With HSE, we obtain for Mg on Al's site next to Si on Al's site in α-Al2O3 (R-3c) (charge +1, spin 1/2, about C1 symmetry, nucleus: Al with 6 O at 1.85 to 1.95 Å, 1.94 Å from the atom with the most spin) (remark: the isotropic part lacks core polarization) a ²⁷Al Fermi contact coupling A_iso of -14.9 MHz and a ²⁷Al dipolar hyperfine coupling b (A_∥ = a_iso + 2b) of 0.96 MHz. With HSE, we obtain for Zr_Al in wurtzite aluminium nitride (P63mc) (charge -1, spin 1, about C3v symmetry, nucleus: Al with 4 N at 1.85 to 1.92 Å, 3.35 Å from the atom with the most spin, mean of 3 alike) (remark: the isotropic part lacks core polarization) a ²⁷Al Fermi contact coupling A_iso of 3.86 MHz and a ²⁷Al dipolar hyperfine coupling b (A_∥ = a_iso + 2b) of 0.26 MHz.